First-principles data

formula  system  theory  remark  lower limit of the common logarithm of the W(110)-to-Si3N4 uptake-rate ratio at 150 °C  lower limit of the common logarithm of the W(110)-to-Si3N4 uptake-rate ratio at 250 °C  lower limit of the common logarithm of the W(110)-to-Si3N4 uptake-rate ratio at 350 °C  upper limit of the log10 uptake-rate ratio W(110)/Si3N4 at 150 °C  upper limit of the log10 uptake-rate ratio W(110)/Si3N4 at 250 °C  upper limit of the log10 uptake-rate ratio W(110)/Si3N4 at 350 °C
pristine W(110) compared with an amorphous Si3N4 surface carrying 4.3 NH2 and 4.3 NH groups per nm²  initial uptake of Mo(CO)6 after the inhibitor butyltrihydroxysilane (100 Pa; a layer with a one-molecule gap in each cell wherever it stays), precursor pressure at the surface 10 Pa  transition-state theory on rev-vdW-DF2//r2SCAN+rVV10 (no better than guessing on published processes)  this method missed its lab check on sticking probabilities; first steps on ideal surfaces, not a film's selectivity; one patch of a glass that a learned potential made; the limits are for a further step that takes 1 s or no time; the slab has a lower form; this approach missed its lab check on selectivity; uptake on Si3N4 may be too high; uptake on W(110) is rough  -17.6  -17.0  -15.2  -13.0  -10.9  -9.4